* La3Al4 (Immm): PET-MAD-S 1.6 (machine-learned potential) (remark: doubtful: it relaxed to a cell whose proportions differ from the given one's by over 8%) Debye temperature from elastic constants 236.4 K
* Ca6SiGeO2 (Fm-3m): MACE-MPA-0+D3(BJ) (machine-learned potential) Debye temperature from elastic constants 474.7 K
* TiNbNi (Ima2): DFT (PBEsol) Debye temperature from elastic constants 347.3 K
* Ta2Pt2AlIn (P-4m2): DFT (PBEsol) Debye temperature from elastic constants 305.7 K
* Nb2MoGe6 (C222): DFT (PBEsol) Debye temperature from elastic constants 494.5 K
* ZnHg3S4 (P63mc): MACE-MPA-0 (machine-learned potential) Debye temperature from elastic constants 185.1 K
* Ba6MgPbO2 (Fm-3m): DFT (r2SCAN) Debye temperature from elastic constants 175.3 K
* Sr4AgAu3Bi4 (P-43m): DFT (r2SCAN) Debye temperature from elastic constants 154.6 K